Computed values

At the rev-vdW-DF2 level, alpha-tin monoxide (P4/nmm) shows a density of 6.243 g/cm³, a mean distance to the nearest neighbour of 2.246 Å, a lattice constant a of 3.846 Å, a lattice constant c of 4.845 Å and a mean distance from the Sn site to its 4 nearest neighbours of 2.246 Å. In the lab, it shows a density of 6.45 g/cm³ (tP4) and a = 3.796 Å (litharge type (B10)).
According to SevenNet-l3i5 (machine-learned potential), Hf$_{3}$CaSr$_{2}$O$_{9}$ (P4/mmm) has a shear modulus (Hill average) of 91.51 GPa, a Young's modulus (Hill average) of 231.9 GPa, an elastic constant C11 of 344.7 GPa, an elastic constant C12 of 77.16 GPa, an elastic constant C13 of 76.19 GPa and an elastic constant C33 of 345.5 GPa.
According to GGA-PBEsol, Al$_{3}$PAs$_{2}$ (Imm2) has a hole mass (harmonic mean over directions) of 0.271 m_e, a shear modulus (Hill average) of 41.56 GPa, a Young's modulus (Hill average) of 105.7 GPa, a Poisson's ratio (Hill average) of 0.271 and a Vickers hardness (empirical estimate) of 6.275 GPa.
At the GGA-PBEsol level, In$_{2}$Zr$_{3}$Ca$_{3}$C$_{2}$ (P$\bar{4}$m2) shows a density of states within about 0.2 eV of the Fermi level of 0.379 states/eV per atom.
At the WC level, tungsten disilicide (Fm$\bar{3}$m) shows a density of states within about 0.2 eV of the Fermi level of 0.773 states/eV per atom and an energy relative to the P6222 structure of 824.3 meV/atom.
At the revPBE+D3(BJ) level, Si2GeO6 (C222) (at 10 GPa) shows a calculated band gap of 5.08 eV.
According to GGA-PBEsol, PrBi2O4I (P4/mmm) (+1% uniaxial strain along [100]) has a density of states within about 0.2 eV of the Fermi level of 1.049 states/eV per atom, a spin polarisation near the Fermi level of 96.97 %, a largest spin moment on one atom of 1.792 μB, an energy relative to the unstrained cell of 0.666 meV/atom and a uniaxial stress, positive in tension of 1.106 GPa.
At the r²SCAN level, Cr2WAlN4 (P3m1) (remark: doubtful) shows a calculated band gap of 0.00 eV.